Q: What does hybrid DFT (HSE06) give for Mg2HgSe3 in Cc (remark: doubtful)?
A: The hole mass (harmonic mean over directions) is 0.511 m_e.

Task: estimate the HISS+SOC result for Cu$_2$HfSe$_3$ in P2$_1$/m (remark: doubtful).
Answer: hole mass (harmonic mean over directions) 0.747 m_e

Q: What does rev-vdW-DF2 give for a two-dimensional (2D) nanosheet of SnSSe in P6$_3$mc (1 ML)?
A: The hole mass (harmonic mean over directions) is 0.350 m_e.

Q: What does mTASK give for MgAg$_2$SiTe$_3$S in Cm?
A: The hole mass (harmonic mean over directions) is 0.597 m_e.

Task: estimate the SCAN+rVV10 result for Y$_2$LuScO$_6$ in P-6m2.
Answer: hole mass (harmonic mean over directions) 1.070 m_e

Q: What does DFT (r2SCAN) give for NaBH$_3$ in P-1?
A: The hole mass (harmonic mean over directions) is 1.407 m_e.

Q: What does DFT (r2SCAN) give for Ba$_2$In$_2$O$_5$ in C2/m (remark: doubtful)?
A: The hole mass (harmonic mean over directions) is 1.520 m_e.

Task: estimate the DFT (LDA) result for Rb$_2$SrZn$_2$S$_4$ in C2/m.
Answer: hole mass (harmonic mean over directions) 0.932 m_e

Task: estimate the DFT (LDA) result for a two-dimensional (2D) nanosheet of ordered HfS$_{0.5}$Se$_{1.5}$ in P2$_1$/m (2L).
Answer: hole mass (harmonic mean over directions) 0.180 m_e

Q: What does rMS-RPBEl give for KAuC2 in P42/mmc (remark: doubtful)?
A: The hole mass (harmonic mean over directions) is 0.720 m_e.

Q: What does mBJ give for cubic spinel Zn$_2$GeO$_4$?
A: The hole mass (harmonic mean over directions) is 1.528 m_e.

Task: estimate the DFT-PBEsol result for MgHg$_2$Te$_3$ in Cc (remark: doubtful: the gap is so narrow that the bands may be inverted).
Answer: hole mass (harmonic mean over directions) 0.075 m_e